Within r²SCAN, Sc4RhIn [F-43m] is found to have a net magnetization of 0.07 μB/atom.

Hf2MnGe2 [C2/m] was studied in r²SCAN, where its net magnetization equals 0.00 μB/atom.

monoclinic CeCsF6Tl2 [P21/c, monoclinic] was studied in r²SCAN+U, where its net magnetization equals 0.10 μB/atom.

RuPdPt14 [P4/mmm] was studied in r²SCAN, where its net magnetization equals 0.00 μB/atom.

Within r²SCAN, monoclinic Ba2HfLaO6 [C2/m, monoclinic] is found to have a net magnetization of 0.10 μB/atom.

triclinic Cl8CsNiPb2 [P-1, triclinic] was studied in r²SCAN+U+rVV10, where its net magnetization equals 0.09 μB/atom.

tetragonal CoFeMnS4 [P4122, tetragonal] was studied in r²SCAN, where its net magnetization equals 0.74 μB/atom.

trigonal Cl6CsPuV [P312, trigonal] was studied in r²SCAN+U+rVV10, where its net magnetization equals 0.22 μB/atom.

orthorhombic BrPa2Se4 [Ima2, orthorhombic] was studied in r²SCAN+rVV10, where its net magnetization equals 0.14 μB/atom.

orthorhombic Ge5Mn2Ti4 [Ibam, orthorhombic] was studied in r²SCAN, where its net magnetization equals 0.00 μB/atom.

Within r²SCAN+U, K3PuO4(OH)2·2H2O [P21/c] is found to have a net magnetization of 0.06 μB/atom.

Within r²SCAN, hexagonal GeHf2Mn3 [P63/mmc, hexagonal] is found to have a net magnetization of 0.00 μB/atom.